Simulation summary

L12 LaPd₃
functional: r2SCAN
phonon contribution to the Helmholtz free energy (T = 50 K): 19 meV atom⁻¹
phonon contribution to the Helmholtz free energy (T = 100 K): 13 meV atom⁻¹
phonon contribution to the Helmholtz free energy (T = 200 K): -14 meV atom⁻¹
phonon contribution to the Helmholtz free energy (T = 298 K): -53 meV atom⁻¹
phonon contribution to the Helmholtz free energy (T = 600 K): -217 meV atom⁻¹
phonon contribution to the Helmholtz free energy (T = 1000 K): -494 meV atom⁻¹

Zn2NiSeO6 (C2/c)
functional: r2SCAN+U
phonon contribution to the Helmholtz free energy (T = 50 K): 71 meV atom⁻¹
phonon contribution to the Helmholtz free energy (T = 100 K): 70 meV atom⁻¹
phonon contribution to the Helmholtz free energy (T = 200 K): 62 meV atom⁻¹
phonon contribution to the Helmholtz free energy (T = 298 K): 47 meV atom⁻¹
phonon contribution to the Helmholtz free energy (T = 600 K): -34 meV atom⁻¹
phonon contribution to the Helmholtz free energy (T = 1000 K): -196 meV atom⁻¹